First-principles data

r2SCAN predicts that Hg2Mo2O7 (P2/c) has an elongation of the Wulff polyhedron of 1.44, a flatness of the Wulff polyhedron of 1.202, a Wulff area fraction of the main facet family of 43 %, an area-averaged γ of the equilibrium crystal shape (ECS) of 0.34 J/m2, a 5 nm particle formation energy of -1.588 eV per atom and a sphericity of the equilibrium crystal shape of 0.85.

r2SCAN+rVV10 gives CuC₆N₅H₄ (P1̄) an elongation of the Wulff polyhedron of 1.43, a flatness of the Wulff polyhedron of 2.26, a Wulff area fraction of the main facet family of 38 %, an area-averaged γ of the equilibrium crystal shape (ECS) of 0.20 J/m2, a 5 nm particle formation energy of 0.145 eV per atom and a sphericity of the equilibrium crystal shape of 0.75.

r2SCAN gives PbAs₂O₆ (P3̄1m) an elongation of the Wulff polyhedron of 1, a flatness of the Wulff polyhedron of 1.37, a Wulff area fraction of the main facet family of 55 %, an area-averaged γ of the equilibrium crystal shape (ECS) of 0.56 J/m2, a 5 nm particle formation energy of -1.335 eV per atom and a sphericity of the equilibrium crystal shape of 0.92.

r2SCAN+rVV10 gives TlNd4Te3 (I4/mmm) an elongation of the Wulff polyhedron of 1.05, a flatness of the Wulff polyhedron of 1, an area-averaged γ of the equilibrium crystal shape (ECS) of 0.69 J/m2, a 5 nm particle formation energy of -1.258 eV per atom and a sphericity of the equilibrium crystal shape of 0.82.

r2SCAN+rVV10 predicts that CeAuGa3 (I4mm) has an elongation of the Wulff polyhedron of 1.19, a flatness of the Wulff polyhedron of 1, an area-averaged γ of the equilibrium crystal shape (ECS) of 1.26 J/m2, a 5 nm particle formation energy of -0.465 eV per atom, a sphericity of the equilibrium crystal shape of 0.94 and a contribution of {001} to the surface area of the equilibrium crystal shape (ECS) of 0.0 %.

r2SCAN+rVV10 gives stannite Cu₂HgGeTe₄ (I4̄2m) an elongation of the Wulff polyhedron of 1, a flatness of the Wulff polyhedron of 1.09, a Wulff area fraction of the main facet family of 23.8 %, an area-averaged γ of the equilibrium crystal shape (ECS) of 0.48 J/m2, a 5 nm particle formation energy of -0.019 eV per atom and a sphericity of the equilibrium crystal shape of 0.96.

r2SCAN+rVV10 gives GdSbTe₃ (R3m) an elongation of the Wulff polyhedron of 1.

r2SCAN+rVV10 gives SrTe₂ (I4/mcm) an elongation of the Wulff polyhedron of 1, a flatness of the Wulff polyhedron of 1.127, a Wulff area fraction of the main facet family of 44 %, an area-averaged γ of the equilibrium crystal shape (ECS) of 0.56 J/m2, a 5 nm particle formation energy of -1.195 eV per atom and a sphericity of the equilibrium crystal shape of 0.95.